We ran ωB97M-V/C-PCM//B3LYP-D4 on Si(OSiH₃)(OH)₂–OSiH₃ + H₃O⁺(aq) (Si–O acid hydrolysis, SiO₂ cluster model) (associative pathway, 4 additional explicit waters, etchant concentration 1 mol/L) (remark: this method missed its lab check; in ωB97M-V/SMD it lies below a neighboring minimum, so is no barrier from that side; probably too high, as the hydronium must stay beside the bond) and found that its ΔG_TS1 relative to the sum of the isolated reactants (Si–O bond making, T = 25 °C) is 70.7 kJ mol⁻¹, its Gibbs free energy of the second transition state (H transfer) relative to the separated reactants at 25 °C is 73.9 kJ mol⁻¹ and its Gibbs energy ΔG at 25 °C of the third TS referenced to the separated reactants (Si–O bond rupture accompanied by 2 hydrogen transfers) is 80.5 kJ mol⁻¹.

We ran r2SCAN-D4/SMD//B3LYP-D4 on the aqueous cleavage of the Si-Si bond of SiH(SiH3)2-SiH3 (a cluster model of silicon) by F⁻ (3 further explicit waters, etchant at 1 mol/L, associative path) (remark: this method missed its lab check; no saddle was found, so a constrained structure stands in for it; in ωB97M-V/SMD it lies below a neighboring minimum, so is no barrier from that side) and found that its ΔG_TS1 relative to the sum of the isolated reactants (Si–F bond making, T = 25 °C) is 59.5 kJ mol⁻¹ and its G_rel of the second TS (Si–Si bond rupture, 25 °C, zero at the isolated reactants) is 112.8 kJ mol⁻¹.

When the aqueous oxidation of the Si-Si bond of SiF3-SiH2BH3⁻ (a cluster model of boron-doped silicon) by H2O2 (with 3 extra water molecules treated explicitly, 1 mol L⁻¹ etchant, oxidation via a multistep mechanism) is calculated with LC-ωPBE-D3(BJ)/SMD//B3LYP-D4 (remark: this method missed its lab check; in ωB97M-V/SMD it lies below a neighboring minimum, so is no barrier from that side), the first transition-state free energy with respect to infinitely separated reactants (silicon–oxygen bond formation and hydrogen transfer, 25 °C) is 51.3 kJ mol⁻¹.

We ran r2SCAN-D4/SMD//B3LYP-D4 on aqueous H₃PO₄ cleaving the Si-O bond of Si((CH₂)₃NH₂)(OH)₂-OSiH₃ (low-k film or silane monolayer, cluster model) (associative pathway, 3 additional explicit waters, etchant concentration 1 mol/L) (remark: this method missed its lab check; in ωB97M-V/SMD it lies below a neighboring minimum, so is no barrier from that side) and found that its ΔG_TS1 relative to the sum of the isolated reactants (Si–O bond making, T = 25 °C) is 10.9 kJ mol⁻¹.